* lead zirconium titanium oxide (Pb2ZrTiO6) (P4mm), +2.4% biaxial strain in the (001) plane: r²SCAN (remark: doubtful) effective mass of electrons 0.95 m0
* rock-salt CsH (Fm-3m): GGA-PBEsol effective mass of electrons 0.44 m0
* Pb2SSe (R3m): PW91 effective mass of electrons 0.61 m0
* InSbSe3 (R3m), +1.5% biaxial strain in the (0001) plane, other dimensions held: rVV10 effective mass of electrons 0.30 m0
* Ca3BN3 (P4/mmm), +0.75% uniaxial strain along [100]: GGA-PBEsol effective mass of electrons 0.35 m0
* rutile GeO2 (P42/mnm), -1% biaxial strain in the (001) plane: GGA-PBE effective mass of electrons 0.21 m0
* CsGeBr3 (R3m), on the lattice of CsGeCl3: r²SCAN effective mass of electrons 0.08 m0
* anatase-type SnO2 (I41/amd), -1.5% biaxial strain in the (100) plane: GGA-PBE effective mass of electrons 0.23 m0 [lab value: unstrained SnO2 (rutile, P42/mnm): electron mass 0.24 m_e]
* platinum zinc oxide (Pt3ZnO6) (Cmmm), +1% uniaxial strain along [100]: r²SCAN effective mass of electrons 0.64 m0
* SiGe5N8 (Pm), -0.8% biaxial strain in the (001) plane: RPBE effective mass of electrons 0.33 m0
* zinc-blende BP (F-43m): PBE+SOC effective mass of electrons 0.31 m0 [lab value: electron mass 0.67 m_e (zincblende, 300 K)]
* W2Mo2Se7Te (P3m1): GLLB-SC effective mass of electrons 0.53 m0
* rubidium sodium oxide (RbNaO) (P4/nmm): revPBE+D3(BJ) effective mass of electrons 0.38 m0
* GeSb2Te4, nanosheet: GGA-PBEsol effective mass of electrons 0.08 m0
* InAl3O6 (R3): LDA effective mass of electrons 0.37 m0
* Ca2PH (P-6m2), at 6 GPa: r²SCAN effective mass of electrons 1.43 m0
* ScPb2SbO6 (Imm2), -2.4% biaxial strain in the (100) plane: LDA effective mass of electrons 0.32 m0
* In3Ga3S2Se4 (Cm), -3% uniaxial strain along [100]: LDA (remark: doubtful: the gap is so narrow that the bands may be inverted) effective mass of electrons 0.07 m0
* diamond (C): GGA-PBEsol (remark: doubtful: the result may have an error that comes from the set-up or the analysis) effective mass of electrons 0.40 m0 [lab value: electron mass 0.386 m_e (diamond, single crystal, conductivity, time-resolved cyclotron resonance)]
* hafnium zirconium sulfide (Hf2ZrS6) (C2/m), +0.5% biaxial strain in the (001) plane: PBE+D3(BJ) (remark: doubtful) effective mass of electrons 0.61 m0
* LiLaV2O7 (I-4m2), +1% uniaxial strain along [110]: r²SCAN effective mass of electrons 0.50 m0
* Si2GeO6 (C2), +2.25% biaxial strain in the (001) plane, other dimensions held: GGA-PBEsol effective mass of electrons 0.54 m0
* beta-LuBO3, -1% biaxial strain in the (0001) plane: r2SCAN+D3(BJ) effective mass of electrons 0.49 m0
* titanium oxide (TiO2) (P6222): r²SCAN effective mass of electrons 1.21 m0 [lab value: TiO2 (anatase, I41/amd): electron mass 1 m_e (approximate)]
* monoclinic LaTaO4 (P21/c): r²SCAN (remark: doubtful) effective mass of electrons 0.98 m0
* aluminum gallium nitride (Al2GaN3) (I4/mmm): GGA-PBE effective mass of electrons 0.46 m0
* AgMg2GaSe4 (Pmn21): r²SCAN effective mass of electrons 0.18 m0
* Cs2Al2SO3 (R-3m), +1.5% biaxial strain in the (0001) plane: LDA effective mass of electrons 0.33 m0
* Hf2SnO6 (Immm): GGA-PBEsol (remark: doubtful) effective mass of electrons 0.66 m0
* W2SSe3, sheet, +3% uniaxial strain in its plane, at right angles to a shortest lattice vector, other dimensions held: r²SCAN effective mass of electrons 0.30 m0
* W4Se7Te (Cm), -2.4% biaxial strain in the (100) plane: GFN1-xTB (tight binding) (remark: doubtful) effective mass of electrons 0.45 m0
* SnGe3Se4 (Pm): rev-vdW-DF2 effective mass of electrons 0.23 m0